Simulation summary

As incorporated on the N sublattice (site 2 of 2) in wurtzite-derived BeSiN2 (substitution level 1/32) was studied in r²SCAN0, where its calculated maximum bandgap in the neighbourhood of the Fermi energy equals 5.939 eV and its calculated HOMO-LUMO gap equals 5.939 eV.

a monoclinic wolframite ScNbO4(010) slab (5.7-Å-thick slab) was studied in HSE06 (remark: doubtful: the cells may differ in a second way, such as a distortion that only some of them made, so their differences needn't come from the stated change), where its surface energy equals 0.80 J/m^2.

Within PBEsol, Nb incorporated on the Cr sublattice in L12-ordered CrPt3 (substitution level 1/8) is found to have a density of states N(E) averaged over approximately EF ± 0.4 eV of 1.004 states/eV per atom, an electron spin polarization in an energy window around EF of 59.81 % and a largest local magnetic moment (spin contribution) of 2.887 μB.

Na incorporated on the Mg sublattice in tetragonal Mg2ZrO4 [I41/amd, #141] (substitution level 1/8) was studied in LDA, where its cell spin magnetic moment equals 0.971 μB and its largest local magnetic moment (spin contribution) equals 0.135 μB.